- hexagonal La₃CuSnSe₇ (space group P6₃), ε_[112̄0] = -4.5%, uniaxial: DFT-PBEsol theoretical Eg 1.02 eV
- rhombohedral InAlO₃ (space group R3c): TASK theoretical Eg 4.07 eV
- trigonal K₃Ta₂BiO₉ (space group P3̄m1): DFT-PBEsol (remark: without LO-TO splitting) maximum zone-center phonon frequency (no LO-TO splitting) 870 cm-1
- monoclinic MnIr₅ (space group P2/m): revTPSS net magnetization 0.31 μB/atom
- tetragonal Fe₆GaGe (space group P4/mmm): MACE-MPA-0 (machine-learned potential) atomic volume 12.2 Å3/atom
- cubic MgYScAl (space group F4̄3m): HISS atomic volume 22.7 Å3/atom
- monoclinic Mg₂CdTe₃ (space group Cc): DFT-PBEsol ΔEf -0.68 eV atom⁻¹
- In2GaP3 (space group I-4m2), -2.25% biaxial strain in the (001) plane: DFT (LDA) atomic volume 22.5 Å3/atom